With r²SCAN+rVV10//rev-vdW-DF2, we obtain for the elementary step cyclo[CH$_{2}$CH$_{2}$CH$_{2}$CH$_{2}$CH]* → cyclo[CH$_{2}$CH$_{2}$CH$_{2}$CHCH]* + H* on the Rh(211) surface (remark: the same calculation in rev-vdW-DF2 missed its lab check; the slab's lower magnetic state isn't used) an activation barrier from the adsorbed reactant of 0.05 eV.
Calculations on Cl on Al's site in PtAl2 (space group Fm-3m) with PBEsol + defect scattering theory (remark: not checked against measurements; spin-orbit coupling would change it) yield a residual resistivity in the dilute limit of 11.2 μΩ cm per at.%.
With DD-r²SCAN, we obtain for antimony on the nitrogen site (Sb$_{\mathrm{N}}$) in GaN (most stable geometry for each charge state) (remark: not checked against measurements) a relaxation volume (charge 0) of 24.0 Å³, a slope of the formation energy with tensile biaxial strain in the (001) plane (charge 0) of -462 meV/% and a slope of the formation energy with tensile strain under uniaxial stress along [100] (charge 0) of -156 meV/%.
With r²SCAN+rVV10, we obtain for the removal of one surface atom as HfCl4(g) on hydroxylated monoclinic HfO2(-111), with 2.3 terminal OH and 2.3 bridging OH per nm², after adsorbing 4.6 HCl per nm² (1.31 nm² cell) (remark: not checked against measurements; an upper bound) a removal energy (at the easiest site found, with any ligands taken from the surface) of 6.78 eV.
Calculations on the gas-phase ligand exchange Ga(CH3)3 + TiCl4 → Ga(CH3)2Cl + Ti(CH3)Cl3 with PW6B95-D3(BJ)//ωB97X-D3(BJ) (remark: not checked against measurements; a lower saddle may exist) yield a transition-state enthalpy at 298 K (relative to the separated reactants, singlet path, step 2 of 2) of 2.6 kJ/mol.
Calculations on magnesium on the yttrium site (Mg$_{\mathrm{Y}}$) in YAG (Y$_{3}$Al$_{5}$O$_{12}$) (space group Ia-3d, cubic) with r²SCAN yield a distance from the Mg atom to its nearest neighbour, O (charge +1) of 2.15 Å, a displacement of the Mg atom from the lattice site (charge +1) of 0.39 Å, a distance from the Mg atom to its nearest neighbour, O (charge 0) of 2.08 Å and a displacement of the Mg atom from the lattice site (charge 0) of 0.47 Å.
Calculations on the crystal surface cut parallel to the (7 7 -2) plane of Ta (space group Im-3m, cubic) (unreconstructed (110) vicinal) with RPBE on rescaled PBEsol geometries (remark: not checked against measurements) yield a surface energy of 2.41 J/m².
With r²SCAN ΔSCF on r²SCAN+rVV10 geometries, we obtain for a C atom (bonded to 3 H and Hf) of intact adsorbed HfCp2Me2 on Mo(110), with half a layer of O in threefold hollows (2×1) (coverage 0.89 per nm²) (remark: its lab check passed, but had no case like this; at best metastable, as a reacted form is lower; the hole is probably overscreened in this small cell) a core-level C 1s binding energy (from the Fermi level, calibrated to one measured line) of 283.65 eV.